Calculated properties

1. ZrGeSeS3 (Cmc21): HSE06 calculated bandgap 1.24 eV
2. La2IBr2 (C2/m, #12): r²SCAN+rVV10 calculated bandgap 0.00 eV
3. Cr3RhS6 (R-3, #148): HSE06 calculated bandgap 1.18 eV
4. TiFe2Pd9 (P4/mmm, #123): HSE06 calculated bandgap 0.00 eV
5. SrC4O4·3H2O (P-1, #2): HSE06 calculated bandgap 3.87 eV
6. Hf2ZrPd4As4 (Pm, #6): HSE06 calculated bandgap 0.00 eV
7. CrFe3Pt12 (P4/mmm, #123): HSE06 calculated bandgap 0.00 eV
8. Pm5SmN6 (C2/m): HSE06 (remark: 4f levels left out) calculated bandgap 0.62 eV
9. Tl2Mo7O22 (C2/c, #15): r2SCAN calculated bandgap 2.95 eV
10. ordered InAs0.25P0.75 (P-43m, #215): HSE06 calculated bandgap 1.15 eV
11. Sr2Zn3Ge (Fmmm, #69): r2SCAN calculated bandgap 0.00 eV
12. Ba2BiGeS5 (Cmc21, #36): HSE06 calculated bandgap 0.00 eV
13. SrLa2Mn2O7 (I4/mmm, #139): r²SCAN+U calculated bandgap 0.00 eV
14. Rb3GaO3 (C2/m, #12): HSE06 calculated bandgap 4.09 eV
15. C10H12F6FeN4O6S2 (P-1, #2): HSE06 calculated bandgap 3.84 eV
16. Hf3PN (Cmcm, #63): r2SCAN calculated bandgap 0.00 eV
17. MgCd2F6 (P42/mnm): HSE06 calculated bandgap 5.91 eV
18. Ra2CoB6O12 (R-3): r²SCAN+U calculated bandgap 3.92 eV
19. Sr6HoSc(BO3)6 (R-3, #148): HSE06 (remark: 4f levels left out) calculated bandgap 6.57 eV
20. PbBiVO5 (C2/m, #12): HSE06 calculated bandgap 3.69 eV
21. RbNiCoCl6 (P312, #149): HSE06 calculated bandgap 3.25 eV
22. BaCa2BiAs (P4mm, #99): HSE06 calculated bandgap 1.77 eV
23. Li4GdUO6 (C2): HSE06 calculated bandgap 3.93 eV
24. Ba5Ti4MoO15 (Cmmm, #65): HSE06 calculated bandgap 0.00 eV
25. K2LiMn(CO3)(PO4) (P21/m): r²SCAN+U calculated bandgap 3.78 eV
26. BaLa4Cr4TiO15 (Cmmm, #65): HSE06 calculated bandgap 3.29 eV
27. C14H18N6 (P-1, #2): HSE06 calculated bandgap 5.03 eV
28. NiIr2 (Immm, #71): HSE06 calculated bandgap 0.00 eV
29. C8H7NO2 (P21): HSE06 calculated bandgap 3.51 eV
30. Nb3Ni2Pt3 (Immm, #71): r2SCAN calculated bandgap 0.00 eV
31. Ba3Ca2Sb3 (P63/mcm, #193): HSE06 calculated bandgap 0.15 eV
32. SrRhRuO6 (P312, #149): HSE06 calculated bandgap 1.11 eV